First-principles data

We ran r²SCAN+rVV10 with HSE06 band edges on LiCoO2 (0001) on top of ferroelectric orthorhombic HfO2 (210) and found that its valence band offset (LiCoO2 relative to HfO2) is 0.919 eV and its conduction band offset (LiCoO2 relative to HfO2) is -0.869 eV. When P4/nmm LaOF(001) on P63/mmc MoSe2(0001) is calculated with r²SCAN+rVV10 with HSE06 band edges, the valence band offset (LaOF relative to MoSe2) is -1.14 eV and the conduction band offset (LaOF relative to MoSe2) is 3.85 eV. We ran a dielectric-dependent hybrid+SOC on KTa0.75Sb0.25O3/YInO3 on YInO3(001) and found that its valence band offset (KTa0.75Sb0.25O3 relative to YInO3) is -0.391 eV, its calculated bandgap of KTa0.75Sb0.25O3 is 4.05 eV and its calculated bandgap of YInO3 is 4.80 eV. When the amorphous Ti0.9Ga0.1O1.95–4H-SiC interface is calculated with r²SCAN with hybrid band edges (remark: a learned potential made the glass), the valence-edge offset (hole barrier) is 1.96 eV. We ran r²SCAN+rVV10 on HfTe3 (001) on cubic La2O3 (110) and found that its shortest interfacial contact distance is 3.49 Å and its interface dipole is 0.542 eV. We ran r²SCAN+rVV10 on a SnO/PtSTe heterobilayer and found that its interlayer adhesion energy is 12.0 meV/Å², its interlayer distance d is 3.96 Å and its interface dipole is -0.0648 eV. We ran r²SCAN+rVV10 on Cu2SiSe3 (010) on TiNb3O6 (10-11) and found that its interface separation energy is 1.15 J/m2, its shortest interfacial contact distance is 1.67 Å and its interface dipole is 1.06 eV. When SrZn2P2 (0001) on Cs2TeCl6 (111) is calculated with r²SCAN+rVV10, the interface separation energy is 0.310 J/m2, the shortest interfacial contact distance is 2.97 Å and the interface dipole is 0.993 eV. We ran r²SCAN+rVV10 with HSE06 band edges on Zn2V2O7 (110) on top of Li2CN2 (213), lattice match 3 and found that its valence band offset (Zn2V2O7 relative to Li2CN2) is -2.13 eV and its conduction band offset (Zn2V2O7 relative to Li2CN2) is -3.60 eV. We ran r2SCAN on a (40-1)-oriented monoclinic TiW4 surface (C2/m, #12) and found that its E_vac − EF is 4.83 eV. We ran r²SCAN+rVV10 with HSE06 band edges on RbH (100) on top of ZnSb2O6 (100) and found that its valence band offset (RbH relative to ZnSb2O6) is 2.99 eV and its conduction band offset (RbH relative to ZnSb2O6) is 4.08 eV. We ran r²SCAN+rVV10 on VN (100) on PbZrO3 (001) and found that its shortest interfacial contact distance is 2.04 Å and its interface dipole is 0.941 eV. We ran r²SCAN+rVV10 on Al (111) on ScB12 (110) and found that its interface separation energy is 2.52 J/m2, its shortest interfacial contact distance is 2.13 Å and its contact potential difference is -1.24 eV. We ran r²SCAN with hybrid band edges on the amorphous AlPrO3–GaN interface (remark: a learned potential made the glass; this method failed a lab check: barrier for electrons; 4f levels left out) and found that its conduction-edge offset (AlPrO3 relative to GaN) is 1.93 eV. When F-43m BN(110) on Fd-3m C(110) is calculated with r²SCAN+rVV10 with HSE06 band edges, the valence band offset (BN relative to C) is -1.71 eV and the conduction band offset (BN relative to C) is -1.22 eV. We ran r²SCAN+rVV10 on ErAs (100) on ScVO4 (110) and found that its shortest interfacial contact distance is 2.24 Å and its interface dipole is -1.06 eV. When HoHg (110) on GaF3 (01-12) is calculated with r²SCAN+rVV10 (remark: this method failed a lab check: work of separation), the interface separation energy is 2.36 J/m2. When F-43m BN(110) on P-4m2 AlInP2(100) [zincblende (110)] is calculated with r²SCAN+rVV10 with HSE06 band edges, the valence band offset (BN relative to AlInP2) is -2.22 eV and the conduction band offset (BN relative to AlInP2) is 1.38 eV. We ran r²SCAN+rVV10 on Sn (101) on Mo2GaC (10-10), lattice match 2 and found that its interface separation energy is 1.47 J/m2, its shortest interfacial contact distance is 2.38 Å and its contact potential difference is -0.167 eV. When P63/m Si3N4(11-20) on I-42d CuInSe2(101) is calculated with r²SCAN+rVV10, the interface separation energy is 1.68 J/m2, the shortest interfacial contact distance is 1.88 Å and the interface dipole is 2.69 eV. We ran r²SCAN+rVV10 on PrMg2 (100) on AlNbO4 (001) and found that its shortest interfacial contact distance is 2.04 Å and its interface dipole is -0.283 eV. When P63/mmc Co(0001) on P-3m1 Ge2As2Te5(0001) is calculated with r²SCAN+rVV10 (remark: this method failed a lab check: work of separation), the interface separation energy is 1.40 J/m2. We ran r²SCAN+rVV10 on I4/mmm TiAl3(112) on R-3c LaAlO3(10-14) (remark: this method failed a lab check: work of separation) and found that its interface separation energy is 1.40 J/m2. When a ZnS0.0625Se0.8125Te0.125/Mg0.8125Zn0.1875S heterostructure on Zn0.4375Mg0.5625S(110) is calculated with HSE06+SOC, the conduction band offset (Mg0.8125Zn0.1875S relative to ZnS0.0625Se0.8125Te0.125) is 0.368 eV, the valence band offset (ZnS0.0625Se0.8125Te0.125 relative to Mg0.8125Zn0.1875S) is 1.79 eV, the calculated bandgap of ZnS0.0625Se0.8125Te0.125 is 2.06 eV and the calculated bandgap of Mg0.8125Zn0.1875S is 4.22 eV.